DFT results

formula	symmetry	case	theory	lattice constant a [Å]	lattice constant b [Å]	lattice constant c [Å]	density [g/cm³]	mean distance to the nearest neighbour [Å]	shortest distance from Se to its first shell of neighbours [Å]
TeSe5	P1	-2% uniaxial strain along [001]	PBEsol	4.086	6.662	6.534	5.742	2.486	2.444